Computed values

the gas-phase dissociative ionization e⁻ + n-C6H14 → nPr⁺ (rearranged) + nPr + 2 e⁻ (parent molecule: hexane) was studied in B2GP-PLYP-D3(BJ)//ωB97X-D3(BJ) (remark: this method's mean absolute error is over its lab check's limit), where its thermochemical onset at 0 K equals 10.81 eV.

the gas-phase dissociative electron attachment e⁻ + GaF3(NHMe2) → GaF2(NHMe2)⁻ (as loosely held pieces) + F was studied in B2GP-PLYP-D3(BJ)//ωB97X-D3(BJ) (remark: not checked against measurements), where its thermochemical onset at 0 K equals 3.75 eV.

Within r²SCAN-D4//ωB97X-D3(BJ), gas-phase dissociative electron capture by Al(O2CH)3 to give O2CH and the rearranged Al(O2CH)2⁻ anion (remark: not checked against measurements) is found to have a thermochemical onset at 0 K of 4.35 eV.

the gas-phase dissociative electron attachment e⁻ + ScCl3(OMe2) → ScCl2(OMe2) + Cl⁻ was studied in B2GP-PLYP-D3(BJ)//ωB97X-D3(BJ) (remark: not checked against measurements), where its thermochemical onset at 0 K equals 1.81 eV.

Within r²SCAN-D4//ωB97X-D3(BJ), the gas-phase dissociative electron attachment e⁻ + Htriaz → triaz⁻ + H (parent molecule: 1,3-diisopropyltriazene, triaz: the neutral radical of the 1,3-diisopropyltriazenido ligand) (remark: not checked against measurements) is found to have a thermochemical onset at 0 K of 1.91 eV.

Within B2GP-PLYP-D3(BJ)//ωB97X-D3(BJ), the gas-phase dissociative electron attachment e⁻ + ZrCl3(OMe) → ZrCl3⁻ + OCH3 (remark: not checked against measurements; a ground state's spin is unsure; spin-contaminated) is found to have a thermochemical onset at 0 K of 3.81 eV.

the gas-phase ion-pair formation e⁻ + InMeI2 → InMeI⁺ + I⁻ + e⁻ was studied in r²SCAN-D4//ωB97X-D3(BJ) (remark: not checked against measurements), where its thermochemical onset at 0 K equals 6.52 eV.

gas-phase negative ion formation via e⁻ + FeI3 → FeI2 + I⁻ was studied in ωB97M-V//ωB97X-D3(BJ) (remark: not checked against measurements; unsure, as CCSD(T) disagrees), where its thermochemical onset at 0 K equals -2.04 eV.

Within PBE0-D3(BJ)//ωB97X-D3(BJ), the ion-pair process e⁻ + Sb(SiH3)3 → [Sb(SiH3)2]⁻ + [SiH3]⁺ + e⁻ (gas phase) (remark: not checked against measurements) is found to have a thermochemical onset at 0 K of 8.73 eV.

Within PBE0-D3(BJ)//ωB97X-D3(BJ), the gas-phase dissociative ionization e⁻ + RhI(CO)3 → RhI(CO)2⁺ + CO + 2 e⁻ (remark: not checked against measurements) is found to have a thermochemical onset at 0 K of 10.28 eV.

the gas-phase electron-impact dissociative ionization e + HC3N → NCC⁺ + CH + 2e (parent molecule: cyanoacetylene) was studied in PBE0-D3(BJ)//ωB97X-D3(BJ), where its thermochemical onset at 0 K equals 20.44 eV.

the gas-phase dissociative electron attachment e⁻ + GeCl3(OMe) → GeCl2(OMe)⁻ + Cl was studied in r²SCAN-D4//ωB97X-D3(BJ) (remark: not checked against measurements), where its thermochemical onset at 0 K equals 0.41 eV.

the gas-phase dissociative electron attachment e⁻ + GeH2(NMe2) → GeH2⁻ + NMe2 was studied in PBE0-D3(BJ)//ωB97X-D3(BJ) (remark: not checked against measurements), where its thermochemical onset at 0 K equals 0.97 eV.

Within ωB97M-V//ωB97X-D3(BJ), electron-impact cracking of GeHBr3 gas to GeBr3⁺ + H + 2e⁻ (remark: not checked against measurements) is found to have a thermochemical onset at 0 K of 11.25 eV.

Within B2GP-PLYP-D3(BJ)//ωB97X-D3(BJ), the gas-phase dissociative ionization e⁻ + InCl2(OSiMe3) → InCl2⁺ + OSiMe3 + 2 e⁻ (remark: not checked against measurements) is found to have a thermochemical onset at 0 K of 11.92 eV.

Within CCSD(T)//ωB97X-D3(BJ), the Br-loss channel forming AlHBr⁻ in DEA to gaseous AlHBr2 (remark: not checked against measurements) is found to have a thermochemical onset at 0 K of 2.57 eV.

Within ωB97M-V//ωB97X-D3(BJ), the gas-phase negative-ion formation process IrH + e⁻ → H⁻ + Ir (remark: not checked against measurements; includes a large, rough spin-orbit shift) is found to have a thermochemical onset at 0 K of 2.27 eV.

Within CCSD(T)//ωB97X-D3(BJ), the gas-phase dissociative electron attachment e⁻ + CH2(SiMe3)2 → CH2SiMe3⁻ + SiMe3 (parent molecule: bis(trimethylsilyl)methane) (remark: not checked against measurements) is found to have a thermochemical onset at 0 K of 3.05 eV.

Within PBE0-D3(BJ)//ωB97X-D3(BJ), the gas-phase dissociative ionization e⁻ + GaMeBr → GaBr + CH3⁺ + 2 e⁻ (remark: not checked against measurements) is found to have a thermochemical onset at 0 K of 10.91 eV.

the gas-phase dissociative ionization e⁻ + GeMeI3 → GeMeI2 + I⁺ + 2 e⁻ was studied in ωB97M-V//ωB97X-D3(BJ) (remark: not checked against measurements), where its thermochemical onset at 0 K equals 12.84 eV.

the gas-phase electron-impact dissociative ionization Al(OH2) + e⁻ → H2O⁺ + Al + 2e⁻ was studied in PBE0-D3(BJ)//ωB97X-D3(BJ) (remark: not checked against measurements; a structure keeps a stray imaginary mode; the neutral has a lower form), where its thermochemical onset at 0 K equals 12.77 eV.

Within B2GP-PLYP-D3(BJ)//ωB97X-D3(BJ), the gas-phase dissociative ionization e⁻ + CH3CHFCH3 → iPr + F⁺ + 2 e⁻ (parent molecule: 2-fluoropropane) (remark: this method's mean absolute error is over its lab check's limit) is found to have a thermochemical onset at 0 K of 22.18 eV.

the gas-phase dissociative electron attachment e⁻ + IrH2Cl → IrH2 + Cl⁻ was studied in B2GP-PLYP-D3(BJ)//ωB97X-D3(BJ) (remark: not checked against measurements), where its thermochemical onset at 0 K equals -0.10 eV.

Within PBE0-D3(BJ)//ωB97X-D3(BJ), the gas-phase ion-pair formation e⁻ + WO2H(OiPr) → WO2H⁻ + OiPr⁺ (rearranged) + e⁻ (remark: not checked against measurements; a ground state's spin is unsure) is found to have a thermochemical onset at 0 K of 8.63 eV.

the gas-phase dissociative ionization e⁻ + GeH3(OMe) → GeH3⁺ + OCH3 + 2 e⁻ was studied in CCSD(T)//ωB97X-D3(BJ) (remark: not checked against measurements), where its thermochemical onset at 0 K equals 11.75 eV.

Within ωB97M-V//ωB97X-D3(BJ), the gas-phase dissociative ionization e⁻ + AcOtBu → OtBu⁺ (rearranged) + CH3CO + 2 e⁻ (parent molecule: tert-butyl acetate) is found to have a thermochemical onset at 0 K of 10.02 eV.

Within r²SCAN-D4//ωB97X-D3(BJ), the Cl-loss channel forming MoO2(NH2)⁻ in DEA to gaseous MoO2Cl(NH2) (remark: not checked against measurements) is found to have a thermochemical onset at 0 K of 3.04 eV.

the Cl-loss channel forming TeO2Cl⁻ in DEA to gaseous TeO2Cl2 was studied in CCSD(T)//ωB97X-D3(BJ) (remark: not checked against measurements), where its thermochemical onset at 0 K equals -2.18 eV.

the gas-phase dissociative electron attachment e⁻ + Si(tBu)F2 → Si(tBu)F⁻ + F was studied in B2GP-PLYP-D3(BJ)//ωB97X-D3(BJ) (remark: not checked against measurements), where its thermochemical onset at 0 K equals 4.72 eV.

the appearance of S⁺ from gaseous MoSCl3 under electron impact (co-products: MoCl3 + 2 e⁻) was studied in PBE0-D3(BJ)//ωB97X-D3(BJ) (remark: not checked against measurements), where its thermochemical onset at 0 K equals 14.36 eV.

Within PBE0-D3(BJ)//ωB97X-D3(BJ), the gas-phase dissociative ionization e⁻ + SiFBr2I → SiFBrI⁺ + Br + 2 e⁻ (remark: not checked against measurements) is found to have a thermochemical onset at 0 K of 11.60 eV.

the production of OH⁻ plus Pd(OH) by dissociative attachment of a free electron to vapor-phase Pd(OH)2 was studied in B2GP-PLYP-D3(BJ)//ωB97X-D3(BJ) (remark: not checked against measurements), where its thermochemical onset at 0 K equals 0.69 eV.